First-principles data

[RPBE] single germanium atom on the (111) face of rhodium (remark: the same calculation in r2SCAN+rVV10 missed its lab check on barriers): adatom migration barrier for hopping in the most favorable direction = 0.191 eV
[r²SCAN+rVV10] single silver atom on the (0001) face of rhenium (remark: this method missed its lab check on barriers): adatom migration barrier for hopping in the most favorable direction = 0.115 eV
[PBEsol] single hafnium atom on the (110) face of aluminum (remark: the same calculation in r2SCAN+rVV10 missed its lab check on barriers; the adatom is metastable, as it's lower once it enters or rearranges the surface; it may sink or react before it hops): adatom migration barrier for hopping in the most favorable direction = 2.084 eV
[RPBE] single osmium atom on the (110) face of molybdenum (remark: the same calculation in r2SCAN+rVV10 missed its lab check on barriers): adatom migration barrier for hopping in the most favorable direction = 0.798 eV
[rev-vdW-DF2] a single In adatom on bare GaN(10-10) (remark: the same calculation in r2SCAN+rVV10 missed its lab check on barriers): adatom migration barrier for hopping in the most favorable direction = 0.180 eV, E_d (hopping, second easiest direction) = 0.826 eV
[HSE06//r²SCAN+rVV10] a single Pt adatom on monolayer MoTe2 (remark: the same calculation in r2SCAN+rVV10 missed its lab check on barriers): adatom migration barrier for hopping in the most favorable direction = 0.661 eV
[rev-vdW-DF2] isolated Mn atom on a MoS₂ monolayer under 3% in-plane biaxial tensile strain (remark: the same calculation in r2SCAN+rVV10 missed its lab check on barriers; assumes that the spin changes freely along the path; functionals disagree on its spin): adatom migration barrier for hopping in the most favorable direction = 0.599 eV
[PBEsol] single vanadium atom on the (111) face of copper (remark: the same calculation in r2SCAN+rVV10 missed its lab check on barriers): adatom migration barrier for hopping in the most favorable direction = 0.020 eV
[r²SCAN+rVV10] single zinc atom on the (111) face of gold (remark: this method missed its lab check on barriers): adatom migration barrier for hopping in the most favorable direction = 0.099 eV, adatom–substrate atom exchange barrier = 0.560 eV
[RPBE] a single Co adatom on Ir(111) under 1.5% of biaxial compression (remark: not checked against measurements): adatom migration barrier for hopping in the most favorable direction = 0.185 eV
[HSE06//r²SCAN+rVV10] one Ni adatom on 4H-polytype SiC(0001) with every top Si capped by one H (remark: the same calculation in r2SCAN+rVV10 missed its lab check on barriers): adatom migration barrier for hopping in the most favorable direction = 0.417 eV
[PBEsol] isolated Ti atom adsorbed on the bare (101) facet of anatase TiO₂ (remark: the same calculation in r2SCAN+rVV10 missed its lab check on barriers; the adatom is metastable, as it's lower once it enters or rearranges the surface; it may sink or react before it hops): adatom migration barrier for hopping in the most favorable direction = 1.834 eV
[RPBE] a single Ti adatom on Ag(100) (remark: the same calculation in r2SCAN+rVV10 missed its lab check on barriers): adatom migration barrier for hopping in the most favorable direction = 0.589 eV, adatom–substrate atom exchange barrier = 0.312 eV
[PBEsol] single titanium atom on the (100) face of palladium (remark: the same calculation in r2SCAN+rVV10 missed its lab check on barriers; the adatom is metastable, as it's lower once it enters or rearranges the surface): adatom migration barrier for hopping in the most favorable direction = 1.322 eV, adatom–substrate atom exchange barrier = 0.472 eV
[RPBE] one adsorbed Cr atom on the bare (100) surface of TaC (remark: the same calculation in r2SCAN+rVV10 missed its lab check on barriers): adatom migration barrier for hopping in the most favorable direction = 0.340 eV
[PBEsol] lone W adatom on an octahedrally coordinated (1T) HfSe₂ monolayer (remark: the same calculation in r2SCAN+rVV10 missed its lab check on barriers): adatom migration barrier for hopping in the most favorable direction = 1.053 eV